We ran PBE0-D3(BJ)//ωB97X-D3(BJ) on the association complex formed by HfH₂I₂ and BH₃ in the gas phase before they exchange ligands to yield HfH₃I and BH₂I (singlet) (remark: not checked against measurements) and found that its relative enthalpy at 298 K (vs. separated reactants) is -252.2 kJ/mol.
When the pre-reaction complex of the gas-phase protolysis In(CH₃)₃ + PH₃ → In(CH₃)₂(PH₂) + CH₄ (singlet) is calculated with PBE0-D3(BJ)//ωB97X-D3(BJ) (remark: not checked against measurements), the relative enthalpy at 298 K (vs. separated reactants) is -31.1 kJ/mol.
When the reactant complex of the gas-phase ligand exchange Sc(MeCp)3 + Al(CH3)3 → Sc(MeCp)2(CH3) + Al(MeCp)(CH3)2 (singlet) is calculated with PW6B95-D3(BJ)//ωB97X-D3(BJ) (remark: not checked against measurements), the relative enthalpy at 298 K (vs. separated reactants) is -50.1 kJ/mol.
We ran r²SCAN-D4//ωB97X-D3(BJ) on the product adduct in the gas-phase ligand-exchange reaction of WH₃Cl₃ with SiH₄ to give WH₄Cl₂ and SiH₃Cl (singlet) (remark: not checked against measurements) and found that its relative enthalpy at 298 K (vs. separated reactants) is 20.7 kJ/mol.
We ran ωB97M-V//ωB97X-D3(BJ) on the VOCl₃·(CH₃)₂NNH₂ reactant complex preceding gas-phase protolysis to VO(CH₃N(CH₃)NH)Cl₂ + HCl (singlet) (remark: not checked against measurements) and found that its relative enthalpy at 298 K (vs. separated reactants) is -65.4 kJ/mol.
When the association complex formed by AlHF₂ and BH₃ in the gas phase before they exchange ligands to yield AlH₂F and BH₂F (singlet) is calculated with PW6B95-D3(BJ)//ωB97X-D3(BJ) (remark: not checked against measurements), the relative enthalpy at 298 K (vs. separated reactants) is -155.4 kJ/mol.
We ran PBE0-D3(BJ)//ωB97X-D3(BJ) on the product adduct in the gas-phase ligand-exchange reaction of In(CH₃)Cl₂ with Al(CH₃)₃ to give In(CH₃)₂Cl and Al(CH₃)₂Cl (singlet) (remark: not checked against measurements) and found that its relative enthalpy at 298 K (vs. separated reactants) is -176.9 kJ/mol.
When the association complex formed by SiH₃OCH₃ and BH₃ in the gas phase before they exchange ligands to yield SiH₄ and BH₂OCH₃ (singlet) is calculated with PBE0-D3(BJ)//ωB97X-D3(BJ) (remark: not checked against measurements), the relative enthalpy at 298 K (vs. separated reactants) is -75.9 kJ/mol.
We ran PW6B95-D3(BJ)//ωB97X-D3(BJ) on the product adduct in the gas-phase ligand-exchange reaction of SiF₄ with AlI₃ to give SiF₃I and AlFI₂ (singlet) (remark: not checked against measurements) and found that its relative enthalpy at 298 K (vs. separated reactants) is 9.9 kJ/mol.
When the product adduct in the gas-phase ligand-exchange reaction of TaHF₄ with SiH₄ to give TaH₂F₃ and SiH₃F (singlet) is calculated with PBE0-D3(BJ)//ωB97X-D3(BJ) (remark: not checked against measurements), the relative enthalpy at 298 K (vs. separated reactants) is 37.6 kJ/mol.
We ran PW6B95-D3(BJ)//ωB97X-D3(BJ) on the reactant complex of the gas-phase ligand exchange NbH3Cp2 + Zn(C2H5)2 → NbH2(C2H5)Cp2 + ZnH(C2H5) (singlet) (remark: not checked against measurements) and found that its relative enthalpy at 298 K (vs. separated reactants) is -47.8 kJ/mol.
When an intermediate of the gas-phase ligand exchange Cu(P(CH3)3)Cp + Al(CH3)3 → Cu(P(CH3)3)(CH3) + Al(CH3)2Cp (singlet, with both the old and the new bonds) is calculated with r²SCAN-D4//ωB97X-D3(BJ) (remark: not checked against measurements), the relative enthalpy at 298 K (vs. separated reactants) is -55.8 kJ/mol.
When the reactant complex of the gas-phase silylation AlCl3 + Si2Cl6 → Al(SiCl3)Cl2 + SiCl4 (singlet) is calculated with PW6B95-D3(BJ)//ωB97X-D3(BJ) (remark: not checked against measurements), the relative enthalpy at 298 K (vs. separated reactants) is -38.5 kJ/mol.
When the association complex formed by HfI₄ and In(CH₃)₃ in the gas phase before they exchange ligands to yield Hf(CH₃)I₃ and In(CH₃)₂I (singlet) is calculated with PBE0-D3(BJ)//ωB97X-D3(BJ) (remark: not checked against measurements), the relative enthalpy at 298 K (vs. separated reactants) is -37.3 kJ/mol.
We ran r²SCAN-D4//ωB97X-D3(BJ) on an intermediate in the gas-phase exchange of ligands between RhCl(PF₃)₂ and Al(C₂H₅)₃ to give Rh(C₂H₅)(PF₃)₂ and Al(C₂H₅)₂Cl (singlet, with both the old and the new bonds) (remark: not checked against measurements) and found that its relative enthalpy at 298 K (vs. separated reactants) is -171.7 kJ/mol.
When the product complex of the gas-phase silylation Ta((CH3)3CN)(N(CH3)2)3 + SiH2Cl2 → Ta((CH3)3CN)(N(CH3)2)2(SiHCl2) + HN(CH3)2 (singlet) is calculated with r²SCAN-D4//ωB97X-D3(BJ) (remark: not checked against measurements), the relative enthalpy at 298 K (vs. separated reactants) is -22.7 kJ/mol.
When the reactant complex of the gas-phase ligand exchange Ir(acac)(cod) + BCl3 → Ir(cod)Cl + BCl2OC(CH3)(CHC(CH3)(O)) (singlet; acac: acetylacetonate, cod: 1,5-cyclooctadiene) is calculated with PBE0-D3(BJ)//ωB97X-D3(BJ) (remark: not checked against measurements), the relative enthalpy at 298 K (vs. separated reactants) is -37.2 kJ/mol.
We ran r²SCAN-D4//ωB97X-D3(BJ) on an intermediate of the gas-phase ligand exchange Co(Me-amd)2 + Al(CH3)3 → Co(Me-amd)(CH3) + Al(Me-amd)(CH3)2 (quartet, with both the old and the new bonds; Me-amd: N,N'-dimethylacetamidinate) (remark: not checked against measurements) and found that its relative enthalpy at 298 K (vs. separated reactants) is -150.5 kJ/mol.
When the reactant complex of the gas-phase protolysis NiCp2 + PH3 → Ni(PH2)Cp + CpH (triplet) is calculated with r²SCAN-D4//ωB97X-D3(BJ) (remark: not checked against measurements), the relative enthalpy at 298 K (vs. separated reactants) is -3.5 kJ/mol.
When the product complex of the gas-phase protolysis PtF6 + CH3SH → Pt(CH3S)F5 + HF (triplet) is calculated with r²SCAN-D4//ωB97X-D3(BJ) (remark: not checked against measurements; strong spin-orbit coupling is left out), the relative enthalpy at 298 K (vs. separated reactants) is -256.1 kJ/mol.
When the reactant complex of the gas-phase protolysis Ti(CH3)(NH2)Cl2 + NH3 → Ti(CH3)(NH2)2Cl + HCl (singlet) is calculated with PBE0-D3(BJ)//ωB97X-D3(BJ) (remark: not checked against measurements), the relative enthalpy at 298 K (vs. separated reactants) is -57.0 kJ/mol.
We ran PW6B95-D3(BJ)//ωB97X-D3(BJ) on the reactant-side complex (gas-phase oxidative addition, RhCl₃ + HF → RhHCl₃F) (singlet) (remark: not checked against measurements; a ground state's spin is unsure) and found that its relative enthalpy at 298 K (vs. separated reactants) is -41.8 kJ/mol.
We ran PW6B95-D3(BJ)//ωB97X-D3(BJ) on an intermediate of the gas-phase oxidative addition NbCp(CO)3 + CH4 → NbH(CH3)Cp(CO)3 (singlet, with both the old and the new bonds, off the path) (remark: not checked against measurements) and found that its relative enthalpy at 298 K (vs. separated reactants) is -37.3 kJ/mol.
We ran PW6B95-D3(BJ)//ωB97X-D3(BJ) on the entrance complex for the Ga(CH₃CH)(C₂H₅)₂ + OH abstraction channel of the gas-phase O + Ga(C₂H₅)₃ reaction (triplet) (remark: not checked against measurements) and found that its relative enthalpy at 298 K (vs. separated reactants) is -155.5 kJ/mol.